[r2SCAN+rVV10] α-cristobalite SiO2(101) with 4.9 single silanols per nm², band of the antisymmetric C-H stretch of CH3 bonded to Si (6 modes per cell) at the reacting site before the step O-SiMe3* + ZrCp(NMe2)3 → O-Zr(C5H5)(NMe2)2* + SiMe3(NMe2) (earlier: SiMe3(NMe2) binds at O-H and loses NMe2 as HNMe2), 1.6 nm² cell: mean length of the stretching bonds = 1.095 Å, Cartesian force constant between the bond's two atoms (along the bond) = 30.0 eV/Å²